Simulation summary

PET-OMAD-S (machine-learned potential) predicts that a nanosheet of BiSb₃TeSe₅ has an energy of mixing from BiSb3Te6 and BiSb3Se6 as such sheets of 20.37 meV/atom.
DFT-HSE06 predicts that a nanosheet of BiSb₃Te₄Se₂ (remark: doubtful: it includes the strain energy of another functional's geometry) has an energy of mixing from BiSb3Te6 and BiSb3Se6 as such sheets of 9.990 meV/atom.